* ordered Ca$_2$Ge$_{0.5}$Si$_{0.5}$(01$\bar{1}$5) (space group R$\bar{3}$m, no. 166), top layer Ca, then Si and, on the other side, top layer Ca, then Ge: r2SCAN mean specific surface energy 0.71 J/m2, energy of occupied surface states above the valence band maximum 0.34 eV, average isotropic surface stress (positive = tensile) 0.6 N/m
* ordered Ga$_{0.2}$Al$_{0.8}$Sb(010) (space group Imm2, no. 44), top layer AlSb, then AlSb, AlSb and AlSb, from the bulk band edges: HSE06 electron affinity 3.50 eV